With evGW0@r2SCAN, we obtain for Ir4As4TeSe3 [R3] a calculated electronic band gap of 1.56 eV.